- tetragonal Pt$_2$Mo$_2$TiHf$_3$ (I4mm, no. 107): PBEsol energy of formation -0.6 eV/atom
- LiCuAl2Se4 (I-42m): WC energy of formation -0.8 eV/atom
- orthorhombic AgRbO$_2$ (Cmcm, no. 63): r²SCAN+D4 energy of formation -0.8 eV/atom
- cubic InCu$_4$Sr (F$\bar{4}$3m, no. 216): PBEsol energy of formation -0.1 eV/atom
- hexagonal Ga$_2$Ir$_3$Sr (P6/mmm, no. 191): SCAN energy of formation -0.5 eV/atom
- cubic RhAsS (P2$_1$3, no. 198): r2SCAN energy of formation -0.8 eV/atom
- Zr6PdSi2 (P-62m): r2SCAN energy of formation -0.6 eV/atom
- tetragonal Ag$_2$Ir$_4$Cd$_5$Mg (I4/mmm, no. 139): SevenNet-0 (machine-learned potential) (remark: doubtful: it relaxed to a cell whose proportions differ from the given one's by over 8%) energy of formation 0.1 eV/atom
- tetragonal Cu$_4$BP (P4/mmm, no. 123): HSE06 (remark: doubtful: it includes the strain energy of another functional's geometry) energy of formation 0.2 eV/atom
- Lu2Mn3NiSn4 (C222): MACE-MPA-0 (machine-learned potential) energy of formation -0.2 eV/atom
- rhombohedral GaAg$_2$NaCl$_6$ (R3, no. 146): PBEsol energy of formation -1.0 eV/atom
- orthorhombic NbTaW$_2$C$_4$ (Pmmm, no. 47): HSE06 energy of formation -0.2 eV/atom
- rhombohedral Al$_3$InAs$_2$Sb$_2$ (R3m, no. 160): PET-OMAD-S (machine-learned potential) energy of formation -0.2 eV/atom
- Al2TeSe4 (I4/m): PBEsol+D3(BJ) energy of formation -0.6 eV/atom
- hexagonal Ni$_6$TaHf (P$\bar{6}$m2, no. 187): HSE06 energy of formation -0.4 eV/atom
- trigonal Au$_2$SrTe$_2$ (P$\bar{3}$m1, no. 164): optB88-vdW (remark: doubtful: it includes the strain energy of another functional's geometry) energy of formation -0.6 eV/atom